DFT results

When ordered CuInSe₁.₂₅S₀.₇₅ (Imm2, no. 44) is calculated with optPBE-vdW, the ΔE_f is -0.49 eV per atom.
When LaSbO₄ (C2/c, no. 15) is calculated with SevenNet-0 (machine-learned potential), the ΔE_f is -2.39 eV per atom.
When ZnSnPBi (Cc, no. 9) is calculated with rMS-RPBEl, the ΔE_f is 0.00 eV per atom.
When ordered Mg₀.₅Zn₀.₅WN₂ (Imm2, no. 44) is calculated with PBEsol, the ΔE_f is -0.76 eV per atom.
We ran r2SCAN on Cu₄PdAg₃Hf₄ (I4mm, no. 107) and found that its ΔE_f is -0.15 eV per atom.
We ran r2SCAN on InGeTe3 (P-31m) (remark: doubtful: it includes the strain energy of another functional's geometry) and found that its ΔE_f is -0.27 eV per atom.
When MgBe3Po4 (P-43m) is calculated with HSE06, the ΔE_f is -0.27 eV per atom.
When V4Au2CN (P-3m1) is calculated with r2SCAN-L (remark: doubtful: it includes the strain energy of another functional's geometry), the ΔE_f is -0.55 eV per atom.
We ran r2SCAN on Na2OsRuF12 (C2) (remark: doubtful: it includes the strain energy of another functional's geometry) and found that its ΔE_f is -2.31 eV per atom.
We ran LDA on Ga₅Co₂La (Immm, no. 71) (remark: doubtful: it includes the strain energy of another functional's geometry) and found that its ΔE_f is -0.46 eV per atom.
We ran r2SCAN on LiScTiRuO6 (P21) and found that its ΔE_f is -2.66 eV per atom.
When PtSn₂S₃Se₃ (P3m1, no. 156) is calculated with HSE06+D3(BJ), the ΔE_f is -0.50 eV per atom.
When PtSn₂TaSe₈ (P3m1, no. 156) is calculated with MS1 (remark: doubtful: it includes the strain energy of another functional's geometry), the ΔE_f is -0.41 eV per atom.
When Zn₂Pd₃Ti (P4/mmm, no. 123) is calculated with PBEsol, the ΔE_f is -0.59 eV per atom.
We ran r2SCAN+SOC on Sn₂CuLi₂ (I4₁/amd, no. 141) and found that its ΔE_f is -0.32 eV per atom.
We ran PBEsol on Au₃La (P6₃/mmc, no. 194) and found that its ΔE_f is -0.64 eV per atom.
We ran LDA on TaMoAs4 (P2/m) (remark: doubtful: it includes the strain energy of another functional's geometry) and found that its ΔE_f is -0.40 eV per atom.
We ran r2SCAN on Rh₅Ti₄Sc (P4/mmm, no. 123) and found that its ΔE_f is -0.85 eV per atom.
When a sheet of GeSbTe3 (R3m) (1 layer) is calculated with rVV10, the ΔE_f is 0.02 eV per atom.
When Sn₃S₃Se₂Te (Cm, no. 8) is calculated with MACE-MPA-0 (machine-learned potential) (remark: doubtful: it includes the strain energy of another functional's geometry), the ΔE_f is -0.29 eV per atom.
We ran PBEsol on GaZn₂Cu₈Ge (P1̄, no. 2) and found that its ΔE_f is -0.06 eV per atom.
We ran rev-vdW-DF2 on ZrTi₂S₃Se₃ (R3, no. 146) and found that its ΔE_f is -1.38 eV per atom.
When ordered Cd₂Zr₀.₂₅Ti₀.₇₅O₄ (P2, no. 3) is calculated with r2SCAN, the ΔE_f is -2.20 eV per atom.
When ordered UMo₀.₅W₀.₅N₄ (I4/mmm, no. 139) is calculated with PBEsol+SOC, the ΔE_f is -0.53 eV per atom.
When Ag₂SiSe₃ (Cmc2₁, no. 36) is calculated with LDA (remark: doubtful: it includes the strain energy of another functional's geometry), the ΔE_f is -0.17 eV per atom.
We ran rMS-RPBEl on HfInAgS₃ (Cmcm, no. 63) (remark: doubtful: it includes the strain energy of another functional's geometry) and found that its ΔE_f is -0.81 eV per atom.
When AlTi₂ (P6̄2m, no. 189) is calculated with SG4 (remark: doubtful: it includes the strain energy of another functional's geometry), the ΔE_f is -0.25 eV per atom.
We ran r2SCAN+D3(BJ) on a sheet of TiMo2S5Se (Cm) (1 layer) and found that its ΔE_f is -1.00 eV per atom.
We ran r2SCAN+rVV10+SOC on PdRb₂H₂ (I4/mmm, no. 139) and found that its ΔE_f is -0.29 eV per atom.
We ran r2SCAN+rVV10 on LiYCu2P2 (P-3m1) and found that its ΔE_f is -0.92 eV per atom.
When MnCr2TaO8 (Cmmm) is calculated with PBEsol (remark: not the ground state), the ΔE_f is -2.16 eV per atom.
We ran PBEsol on Ag₅CuAs₂S₈ (C2, no. 5) and found that its ΔE_f is -0.10 eV per atom.